Calculated properties

DFT (r2SCAN) run on ordered Hf0.5Zr0.5PS (space group Imm2, #44) finished: E_form = -1.47 eV per atom
DFT-PBEsol run on Y3NO3 (space group R-3m) finished: θ_D from the mean sound velocity = 426.9 K